Calculations on an O atom (bonded to 1 In, 1 Ga and 1 Zn; 3.54 Å from the defect) at an O vacancy (charge 0; the missing O was bonded to 2 Ga and 1 Zn; nearest metals Ga at 1.4 Å, Ga at 1.5 Å, Zn at 2.8 Å, In at 2.9 Å and In at 3.4 Å) in InGaZnO4 in the amorphous phase with r²SCAN (remark: such values missed their lab check; a learned potential made the glass; includes a lasting rearrangement of the glass) yield a quadrupole coupling C_Q of ¹⁷O of 6.02 MHz and a field-gradient asymmetry η of 0.05.
Calculations on a polycrystalline CsCl-type RhAl interconnect line with no liner (aspect ratio 2, 295 K, diffuse walls, grain length = line width) with r2SCAN + a Boltzmann-Landauer line model (remark: not checked against measurements; some of the line model's inputs missed their lab checks; the grain boundaries' resistance may not be converged) yield a resistance per length (8 nm wide trench) of 5720 Ω/μm, a resistance per length (10 nm wide trench) of 2980 Ω/μm, a resistance per length (15 nm wide trench) of 921 Ω/μm, a resistance per length (20 nm wide trench) of 403 Ω/μm and a resistance per length (50 nm wide trench) of 31.0 Ω/μm.
Calculations on the gas-phase reaction RuHF5 → RuF4 + HF with PBE0-D3(BJ) (remark: not checked against measurements; a species has a lower, rearranged form) yield a reaction enthalpy at 298 K of -227.9 kJ/mol and a reaction entropy at 298 K and 1 bar of 138 J/(mol K).
With r2SCAN ΔSCF on r2SCAN+rVV10 geometries, we obtain for a surface O atom (bonded to Si; accepting 2 H bonds from O; 0.6 Å below the adsorbate-free surface's top heavy atom) beside reacted 1,3-dimethylimidazol-2-ylidene (turned into C5H9N2 (with H from the slab, with no bond to the surface)) on non-crystalline SiO2 carrying 4.1 OH per nm² of surface (0.69 nm⁻² coverage) (remark: its lab check passed, but had no case like this; one small patch, and a learned potential made the glass; the surface is metastable, as it has a lower form; other products may be lower) a core-level O 1s binding energy (from the vacuum level of the adsorbate-free surface, calibrated to one measured line) of 535.50 eV, a core-level O 1s binding-energy shift (relative to the substrate's own line) of -2.71 eV, an initial-state part of the O 1s shift (relative to the substrate's own line) of -2.46 eV and a final-state (screening) part of the O 1s shift (relative to the substrate's own line) of -0.25 eV.